{"compound": "Ti5Ta2Nb", "space_group": "Fmm2", "system": "V_Ti^{×} defect (site 1 of 3), 32-site supercell", "method": "r²SCAN+SOC", "DOS near E_F (about ±0.4 eV) [states/eV per atom]": 1.354}
{"compound": "CsCl-type FeSi", "system": "Ir_Si defect, 1 out of 16", "method": "HSE06", "remark": "doubtful: the average over energy may be far from the value at the Fermi level itself, and can even change the other way", "DOS near E_F (about ±0.4 eV) [states/eV per atom]": 0.235}
{"compound": "Y4ZnSe3", "space_group": "I4/mmm", "system": "neutral Zn vacancy, 32-atom cell", "method": "r2SCAN", "DOS near E_F (about ±0.4 eV) [states/eV per atom]": 0.435}
{"compound": "Ba2CaAu", "space_group": "P4mm", "system": "Sr substituting for Ba (9-fold site), 1 in 16", "method": "PBEsol", "DOS near E_F (about ±0.4 eV) [states/eV per atom]": 1.019}
{"compound": "Y6CuSe3S2", "space_group": "C2/m", "method": "PBEsol", "DOS near E_F (about ±0.4 eV) [states/eV per atom]": 0.419}
{"compound": "IrGe4", "space_group": "P3121", "system": "Cr substituting for Ge (site 1 of 3), 1 in 24", "method": "r2SCAN", "DOS near E_F (about ±0.4 eV) [states/eV per atom]": 0.247, "spin polarization around the Fermi energy [%]": 13.68, "total spin magnetic moment of the cell [μ_B]": 3.667, "maximum atom-resolved spin moment [μ_B]": 3.571}
{"compound": "Ta3W4Mo2", "space_group": "P-3m1", "system": "neutral Mo vacancy, 36-atom cell", "method": "PBEsol", "DOS near E_F (about ±0.4 eV) [states/eV per atom]": 0.629}
{"compound": "BaSr3Cu2O6", "space_group": "C2", "method": "PBEsol", "remark": "doubtful: it relaxed to a cell whose proportions differ from the given one's by over 8%", "DOS near E_F (about ±0.4 eV) [states/eV per atom]": 0.136, "ΔH_mix relative to Ba2CuO3 (Immm) and Sr2CuO3 (Immm) [meV atom⁻¹]": 15.96}
{"compound": "AlB2-type VB2", "space_group": "P6/mmm", "method": "WC", "DOS near E_F (about ±0.4 eV) [states/eV per atom]": 0.406}
{"compound": "Au5In", "space_group": "P4/mmm", "system": "Ga substituting for In, 1 in 4", "method": "r2SCAN", "DOS near E_F (about ±0.4 eV) [states/eV per atom]": 0.311}
{"compound": "BaBi2As", "space_group": "C2/m", "method": "revTPSS", "DOS near E_F (about ±0.4 eV) [states/eV per atom]": 0.284}
{"compound": "ZrW2MoS8", "space_group": "Cm", "system": "V_W^{×} defect, 24-site supercell", "method": "r²SCAN+D3(BJ)", "remark": "doubtful: the average over energy may be far from the value at the Fermi level itself, and can even change the other way", "DOS near E_F (about ±0.4 eV) [states/eV per atom]": 0.389}